Crystal & System & Theory & Remark & Result \\
\hline
amorphous oxide with a metal composition of In:Ga:Zn = 3:1:2 & O atom (bonded to 2 In and 1 Ga; 3.03 Å from the defect) at an O vacancy (charge 0; the missing O was bonded to 4 In; nearest metals In at 1.7 Å, In at 2.1 Å, In at 2.2 Å, In at 2.4 Å and Ga at 3.4 Å) & r²SCAN & such values missed their lab check; a learned potential made the glass; includes a lasting rearrangement of the glass & ¹⁷O QCC (C_Q) 4.58 MHz; quadrupolar asymmetry 0.30 \\
melt-quenched amorphous InGaZnO$_4$ (quench rate 270 K/ps) & O atom (bonded to 3 In and 1 Zn; 3.32 Å from the defect) at an O vacancy holding two H (charge 0; as two H on metals; the missing O was bonded to 2 In and 2 Ga; nearest metals Ga at 1.8 Å, In at 2.1 Å, Ga at 2.4 Å, In at 2.5 Å and In at 3.6 Å) & HSE06 on r2SCAN geometries & such values missed their lab check; a learned potential made the glass & ¹⁷O QCC (C_Q) 1.84 MHz \\
amorphous oxide with a metal composition of In:Ga:Zn = 2:2:1 & O atom (bonded to 2 In and 1 Ga; 2.71 Å from the defect) at interstitial H (charge -1; as H on metal; nearest metals In at 1.8 Å, In at 2.1 Å, Ga at 3.3 Å, Zn at 3.4 Å and In at 3.6 Å) & HSE06 on r2SCAN geometries & such values missed their lab check; a learned potential made the glass; usually not the lowest form at this charge & ¹⁷O QCC (C_Q) 5.34 MHz \\
amorphous oxide with a metal composition of In:Ga:Zn = 2:3:1 & O atom (bonded to 2 In and 1 Zn; to 1 In, 1 Ga and 1 Zn without the defect; 2.45 Å from the defect) at an O vacancy holding two H (charge 0; as two H on metals; the missing O was bonded to 2 In, 1 Ga and 1 Zn; nearest metals In at 1.8 Å, Ga at 2.1 Å, Zn at 2.4 Å, In at 2.4 Å and In at 3.4 Å) & LAK on r2SCAN geometries & such values missed their lab check; a learned potential made the glass & ¹⁷O QCC (C_Q) 4.26 MHz \\
amorphous oxide with a metal composition of In:Ga:Zn = 2:1:1 & O atom (bonded to 2 In and 1 Ga at 1.91 to 2.23 Å), defect-free quenched configuration #1 & r²SCAN & such values missed their lab check; a learned potential made the glass & ¹⁷O QCC (C_Q) 4.10 MHz; quadrupolar asymmetry 0.56 \\
amorphous In-Ga-Zn oxide (In:Ga:Zn = 5:1:3) & O atom (bonded to 4 In at 2.12 to 2.29 Å), defect-free, quenched sample 4 & r2SCAN with semicore states & such values missed their lab check; a learned potential made the glass & ¹⁷O QCC (C_Q) 4.07 MHz \\
amorphous oxide with a metal composition of In:Ga:Zn = 1:2:1 & O atom (bonded to 1 In and 2 Ga at 1.84 to 2.27 Å), defect-free quenched configuration #3 & r²SCAN & such values missed their lab check; a learned potential made the glass & ¹⁷O QCC (C_Q) 4.38 MHz; quadrupolar asymmetry 0.26 \\
In$_2$O$_3$ with an amorphous structure & O atom (bonded to 4 In at 2.09 to 2.28 Å), defect-free quenched configuration #4 & LAK on r2SCAN geometries & such values missed their lab check; a learned potential made the glass & ¹⁷O QCC (C_Q) -0.54 MHz \\
amorphous oxide with a metal composition of In:Ga:Zn = 4:1:1 & O atom (bonded to 2 In and 1 Ga; 3.20 Å from the defect) at interstitial H (charge -1; as a hydroxyl; nearest metals Ga at 2.5 Å, In at 2.6 Å, In at 2.7 Å, Ga at 2.8 Å and In at 3.1 Å) & HSE06 on r2SCAN geometries & such values missed their lab check; a learned potential made the glass; metals trap two of the electrons, and in HSE06 such forms are almost never as stable as charge +1; includes a lasting rearrangement of the glass & ¹⁷O QCC (C_Q) 4.72 MHz \\
amorphous oxide with a metal composition of In:Ga:Zn = 5:1:6 & O atom (bonded to 3 In and 1 Zn at 2.01 to 2.38 Å), defect-free quenched configuration #1 & r²SCAN & such values missed their lab check; a learned potential made the glass & ¹⁷O QCC (C_Q) 4.09 MHz; quadrupolar asymmetry 0.29 \\
amorphous indium gallium oxide with an atomic In:Ga ratio of 2:1 & O atom (bonded to 4 In at 2.08 to 2.40 Å), defect-free quenched configuration #2 & r²SCAN & such values missed their lab check; a learned potential made the glass & ¹⁷O QCC (C_Q) 2.43 MHz; quadrupolar asymmetry 0.85 \\
amorphous indium gallium oxide with an atomic In:Ga ratio of 3:1 & O atom (bonded to 4 In; to 3 In and 1 Ga without the defect; 3.07 Å from the defect) at an O vacancy holding one H (charge -1; as H on metal; the missing O was bonded to 4 In; nearest metals Ga at 1.6 Å, In at 2.2 Å, In at 2.3 Å, In at 2.6 Å and In at 3.7 Å) & LAK on r2SCAN geometries & such values missed their lab check; a learned potential made the glass; it may ionize in a larger cell; metals trap two of the electrons, and in HSE06 such forms are almost never as stable as charge +1; the sign means little, as η is near 1 & ¹⁷O QCC (C_Q) 2.82 MHz \\
amorphous gallium zinc oxide with an atomic Ga:Zn ratio of 1:1 & O atom (of a hydroxyl; neighbours Zn at 2.05 Å (which has 4 O), Zn at 2.05 Å (4 O), Ga at 2.19 Å (5 O); H at 0.977 Å; 0.98 Å from the defect) at interstitial H (charge +1; as a hydroxyl; nearest metals Zn at 2.4 Å, Zn at 2.4 Å, Zn at 2.5 Å, Ga at 2.6 Å and Ga at 2.7 Å) & HSE06 on r2SCAN geometries & such values missed their lab check; a learned potential made the glass; includes a lasting rearrangement of the glass & ¹⁷O QCC (C_Q) -5.32 MHz; quadrupolar asymmetry 0.49 \\
amorphous oxide with a metal composition of In:Ga:Zn = 3:1:1 & O atom (bonded to 2 In and 2 Zn; 2.86 Å from the defect) at an O vacancy holding one H (charge +1; as H on metal; the missing O was bonded to 3 In; nearest metals In at 2.0 Å, In at 2.1 Å, In at 2.2 Å, In at 3.2 Å and Ga at 3.6 Å) & r²SCAN & such values missed their lab check; a learned potential made the glass & ¹⁷O QCC (C_Q) -3.52 MHz; quadrupolar asymmetry 0.84 \\
amorphous indium zinc oxide with an atomic In:Zn ratio of 1:2 & O atom (bonded to 3 In and 1 Zn at 2.09 to 2.30 Å), defect-free quenched configuration #2 & r²SCAN & such values missed their lab check; a learned potential made the glass & ¹⁷O QCC (C_Q) -2.03 MHz; quadrupolar asymmetry 0.83 \\
amorphous oxide with a metal composition of In:Ga:Zn = 1:3:2 & O atom (bonded to 1 In, 1 Ga and 1 Zn at 1.91 to 2.02 Å), defect-free quenched configuration #1 & HSE06 on r2SCAN geometries & such values missed their lab check; a learned potential made the glass & ¹⁷O QCC (C_Q) 5.30 MHz \\